First-principles data

* HfZr<sub>2</sub>Ru<sub>4</sub>Ge<sub>2</sub>Si<sub>2</sub> (Immm, no. 71), constrained to the HfZr<sub>2</sub>Ni<sub>4</sub>Ge<sub>2</sub>Si<sub>2</sub> lattice: DFT (PBEsol) DOS within ~0.4 eV of E<sub>F</sub> 0.540 states/eV per atom, G<sub>Hill</sub> 76.10 GPa, polycrystalline Young's modulus (Hill) 210.1 GPa, Hill-averaged Poisson ratio 0.381, longitudinal wave velocity of the polycrystalline aggregate 6.203 km/s, speed of sound (shear waves, polycrystal) 2.723 km/s
* MnRu4Pb3 (I4/mmm), +1.6% biaxial strain in the (001) plane, other dimensions held: r2SCAN meta-GGA DOS within ~0.4 eV of E<sub>F</sub> 0.673 states/eV per atom, maximum atom-resolved spin moment 4.134 μB, energy relative to the unstrained structure 9.776 meV/atom, mean in-plane normal stress in the tension-positive convention 5.575 GPa
* Pd<sub>4</sub>In<sub>3</sub> (R-3, no. 148), +2.25% [1-100] uniaxial strain: r2SCAN meta-GGA DOS within ~0.4 eV of E<sub>F</sub> 0.349 states/eV per atom, energy relative to the unstrained structure 1.455 meV/atom, uniaxial stress (tension positive) 0.409 GPa
* CsVSe2 (C2/c), spins alternating (010) planes: DFT (PBEsol) DOS within ~0.4 eV of E<sub>F</sub> 0.576 states/eV per atom, maximum atom-resolved spin moment 0.491 μB, total energy referenced to the ferromagnetically initialised calculation -1.82 meV per V atom
* Sc3CoAg2 (Cmmm), +2.4% biaxial strain in the (001) plane: r2SCAN meta-GGA DOS within ~0.4 eV of E<sub>F</sub> 0.733 states/eV per atom, energy relative to the unstrained structure 8.056 meV/atom, mean in-plane normal stress in the tension-positive convention 2.958 GPa
* ZrPt4Se8Te2 (P3m1), on the lattice of VPt4Se8Te2: rVV10 DOS within ~0.4 eV of E<sub>F</sub> 0.316 states/eV per atom, G<sub>Hill</sub> 31.46 GPa, polycrystalline Young's modulus (Hill) 80.33 GPa, second-order elastic constant C<sub>11</sub> 146.7 GPa, second-order elastic constant C<sub>12</sub> 50.30 GPa, second-order elastic constant C<sub>13</sub> 38.63 GPa
* CuSbAs (P2<sub>1</sub>3, no. 198), under 1 GPa: HSE06 hybrid DFT DOS within ~0.4 eV of E<sub>F</sub> 0.362 states/eV per atom
* Sn5Se6 (R-3m), on the lattice of Sn5Te6: SCAN+rVV10 DOS within ~0.4 eV of E<sub>F</sub> 0.469 states/eV per atom
* VTa<sub>5</sub>C<sub>6</sub> (C2/m, no. 12): BEEF-vdW DOS within ~0.4 eV of E<sub>F</sub> 0.391 states/eV per atom
* ZrPt<sub>2</sub>In (P4/mmm, no. 123): r2SCAN+SOC DOS within ~0.4 eV of E<sub>F</sub> 0.633 states/eV per atom
* C<sub>20</sub>H<sub>20</sub>F<sub>6</sub>O<sub>4</sub>PS<sub>12</sub> (P-1, no. 2): HSE06+D3(BJ) DOS within ~0.4 eV of E<sub>F</sub> 0.062 states/eV per atom
* RuIrNi3Al5 (P-1), P-1 order with 67% unlike pairs: BEEF-vdW DOS within ~0.4 eV of E<sub>F</sub> 0.544 states/eV per atom
* FeIr<sub>3</sub> (Pm-3m, no. 221), +2.25% biaxial strain parallel to (111), zero out-of-plane strain: r2SCAN meta-GGA DOS within ~0.4 eV of E<sub>F</sub> 0.948 states/eV per atom, maximum atom-resolved spin moment 3.215 μB
* Cu<sub>2</sub>CdSnSe<sub>4</sub> (C2, no. 5): PBEsol+D3(BJ) DOS within ~0.4 eV of E<sub>F</sub> 0.472 states/eV per atom
* AuAgSn<sub>4</sub> (Fd-3m, no. 227): DFT (PBEsol) DOS within ~0.4 eV of E<sub>F</sub> 0.469 states/eV per atom, energy relative to the P4/mmm ordering -0.061 meV/atom
* Sc<sub>6</sub>IrCo<sub>5</sub> (Cmmm, no. 65): MS-PBEl DOS within ~0.4 eV of E<sub>F</sub> 0.425 states/eV per atom, spin polarisation in the vicinity of the Fermi level 11.41 %, maximum atom-resolved spin moment 0.944 μB
* Cr<sub>3</sub>WTi<sub>2</sub>C<sub>6</sub> (C2/m, no. 12): TASK DOS within ~0.4 eV of E<sub>F</sub> 0.336 states/eV per atom, spin polarisation in the vicinity of the Fermi level 41.03 %, maximum atom-resolved spin moment 2.595 μB
* TlCoF<sub>3</sub> (P4/mmm, no. 123): optB86b-vdW DOS within ~0.4 eV of E<sub>F</sub> 0.721 states/eV per atom, maximum atom-resolved spin moment 2.650 μB
* AlBNSb (P3m1, no. 156), under 6 GPa: r2SCAN meta-GGA DOS within ~0.4 eV of E<sub>F</sub> 0.141 states/eV per atom
* Ru<sub>4</sub>AgPt<sub>3</sub>Al<sub>8</sub> (I4/mmm, no. 139): DFT (PBEsol) DOS within ~0.4 eV of E<sub>F</sub> 0.308 states/eV per atom
* Fe<sub>13</sub>Ge<sub>3</sub> (Pm-3m, no. 221), +0.75% [110] uniaxial strain: HSE06 hybrid DFT DOS within ~0.4 eV of E<sub>F</sub> 0.326 states/eV per atom, spin polarisation in the vicinity of the Fermi level -28.49 %, maximum atom-resolved spin moment 3.087 μB
* Mn<sub>4</sub>Co<sub>8</sub>ZnIn<sub>3</sub> (Pm-3m, no. 221): r2SCAN meta-GGA DOS within ~0.4 eV of E<sub>F</sub> 0.903 states/eV per atom, spin polarisation in the vicinity of the Fermi level -45.87 %, maximum atom-resolved spin moment 3.590 μB
* Y4PbPTe2 (Imma): DFT (PBEsol) DOS within ~0.4 eV of E<sub>F</sub> 0.295 states/eV per atom, G<sub>Hill</sub> 40.01 GPa, polycrystalline Young's modulus (Hill) 100.5 GPa, Hill-averaged Poisson ratio 0.256, longitudinal wave velocity of the polycrystalline aggregate 4.335 km/s, speed of sound (shear waves, polycrystal) 2.483 km/s
* UPt<sub>2</sub>In (I4/mmm, no. 139), +3% (001) biaxial strain: HISS DOS within ~0.4 eV of E<sub>F</sub> 0.455 states/eV per atom, maximum atom-resolved spin moment 1.940 μB